At the r2SCAN meta-GGA level, the palladium silver antimonide Pd6AgSb (#123) shows a plasma energy ħω_p of 4.34 eV, a √⟨v_F²⟩ of 3.94 ×10⁵ m/s, a product of electrical resistivity ρ and carrier mean free path λ of 12.1 ×10⁻¹⁶ Ω m², a minimum plasma frequency of 4.29 eV, a ħω_p (max) of 4.44 eV and a best-axis ρλ of 12.0 ×10⁻¹⁶ Ω m².
At the r²SCAN+rVV10 level, La4As3S (#65) shows a plasma energy ħω_p of 3.35 eV, a √⟨v_F²⟩ of 6.87 ×10⁵ m/s, a product of electrical resistivity ρ and carrier mean free path λ of 30.3 ×10⁻¹⁶ Ω m², a minimum plasma frequency of 3.33 eV, a ħω_p (max) of 3.38 eV and a best-axis ρλ of 29.7 ×10⁻¹⁶ Ω m².
At the r2SCAN meta-GGA level, Sr2Pd4In3Sb (P-4m2) shows a plasma energy ħω_p of 4.21 eV, a √⟨v_F²⟩ of 6.51 ×10⁵ m/s, a product of electrical resistivity ρ and carrier mean free path λ of 19.0 ×10⁻¹⁶ Ω m², a minimum plasma frequency of 2.62 eV, a ħω_p (max) of 4.82 eV and a best-axis ρλ of 14.5 ×10⁻¹⁶ Ω m².
According to r2SCAN meta-GGA, the yttrium manganese gold carbide Y2MnAuC (#123) has a plasma energy ħω_p of 3.09 eV, a √⟨v_F²⟩ of 4.40 ×10⁵ m/s, a product of electrical resistivity ρ and carrier mean free path λ of 24.1 ×10⁻¹⁶ Ω m², a minimum plasma frequency of 2.98 eV, a ħω_p (max) of 3.31 eV and a best-axis ρλ of 22.0 ×10⁻¹⁶ Ω m².
According to r²SCAN+rVV10, Gd2TeI2 (#166) has a plasma energy ħω_p of 1.51 eV, a √⟨v_F²⟩ of 3.07 ×10⁵ m/s, a product of electrical resistivity ρ and carrier mean free path λ of 77.6 ×10⁻¹⁶ Ω m², a minimum plasma frequency of 0.23 eV, a ħω_p (max) of 1.84 eV and a best-axis ρλ of 52.2 ×10⁻¹⁶ Ω m².
At the r2SCAN meta-GGA level, Pd2Ag3Au4 intermetallic (#12) shows a plasma energy ħω_p of 5.82 eV, a √⟨v_F²⟩ of 9.14 ×10⁵ m/s, a product of electrical resistivity ρ and carrier mean free path λ of 14.1 ×10⁻¹⁶ Ω m², a minimum plasma frequency of 5.62 eV, a ħω_p (max) of 6.14 eV and a best-axis ρλ of 13.1 ×10⁻¹⁶ Ω m².
At the r2SCAN meta-GGA level, Ni4Zn intermetallic (#87) shows a plasma energy ħω_p of 5.56 eV, a √⟨v_F²⟩ of 4.14 ×10⁵ m/s, a product of electrical resistivity ρ and carrier mean free path λ of 9.26 ×10⁻¹⁶ Ω m², a minimum plasma frequency of 5.55 eV, a ħω_p (max) of 5.60 eV and a best-axis ρλ of 8.22 ×10⁻¹⁶ Ω m².
According to r2SCAN meta-GGA, LaCu12Be intermetallic (#226) has a plasma energy ħω_p of 4.70 eV, a √⟨v_F²⟩ of 5.92 ×10⁵ m/s and a product of electrical resistivity ρ and carrier mean free path λ of 14.4 ×10⁻¹⁶ Ω m².
According to r2SCAN meta-GGA, SrCa2Al6 intermetallic (#191) has a plasma energy ħω_p of 5.11 eV, a √⟨v_F²⟩ of 7.30 ×10⁵ m/s, a product of electrical resistivity ρ and carrier mean free path λ of 14.4 ×10⁻¹⁶ Ω m², a minimum plasma frequency of 4.17 eV, a ħω_p (max) of 6.60 eV and a best-axis ρλ of 9.19 ×10⁻¹⁶ Ω m².
At the r2SCAN meta-GGA level, Cm (#225) shows a plasma energy ħω_p of 3.92 eV, a √⟨v_F²⟩ of 4.20 ×10⁵ m/s and a product of electrical resistivity ρ and carrier mean free path λ of 14.1 ×10⁻¹⁶ Ω m².
According to r²SCAN+U, the rubidium neptunium fluoride Rb5Np2F12 (#2) has a plasma energy ħω_p of 0.24 eV, a √⟨v_F²⟩ of 0.28 ×10⁵ m/s, a product of electrical resistivity ρ and carrier mean free path λ of 256 ×10⁻¹⁶ Ω m², a minimum plasma frequency of 0.02 eV, a ħω_p (max) of 0.42 eV and a best-axis ρλ of 87.1 ×10⁻¹⁶ Ω m².
According to r2SCAN meta-GGA, the strontium magnesium silicide Sr2Mg3Si4 (#12) has a plasma energy ħω_p of 1.87 eV, a √⟨v_F²⟩ of 3.31 ×10⁵ m/s, a product of electrical resistivity ρ and carrier mean free path λ of 50.4 ×10⁻¹⁶ Ω m², a minimum plasma frequency of 1.39 eV, a ħω_p (max) of 2.13 eV and a best-axis ρλ of 41.3 ×10⁻¹⁶ Ω m².